Crystal	Space group	Functional	Remark	net magnetic moment μ [Bohr magnetons per atom]
EuBe₃O₄	P6̄2c	r²SCAN	the magnetic order is undecided	0.88
CsSc₄Se₆	C2/m	r²SCAN	-	0.00
TiO	F4̄3m	r²SCAN	-	0.12
Ba₂NiScGeO₃	P4/nmm	r²SCAN+rVV10	-	0.00
Fe₃Pd₈	C2/m	r²SCAN	-	1.11
TiTe₂	P6₃mc	r²SCAN+rVV10	-	0.00
CuReO4	I-4	r²SCAN	-	0.00
W₄₂Tc₆Si₁₁	Pmm2	r²SCAN	-	0.00
CuMg₂₃Cd₇InO₃₂	Cm	r²SCANh	-	0.00
ScV17B36	P6/mmm	r²SCAN	-	0.00
MnFe₄Co₆Si	Immm	r²SCAN	-	2.07
TlSe-type In₀.₅Ga₀.₅Te	I4/mcm	r²SCAN+rVV10	-	0.00